crystal  system  functional  remark  ¹⁷O QCC (C_Q) [MHz]  quadrupolar asymmetry parameter ηQ
InGaZnO4 (amorphous, quench rate = 270 K/ps)  O atom (bonded to 3 Ga; 3.02 Å from the defect) at an O vacancy holding one H (charge +1; as H on metal; the missing O was bonded to 2 In and 1 Ga; nearest metals Ga at 1.5 Å, In at 2.2 Å, In at 2.7 Å, Ga at 3.5 Å and Ga at 3.6 Å)  r2SCAN meta-GGA  such values missed their lab check; a learned potential made the glass  6.98  0.31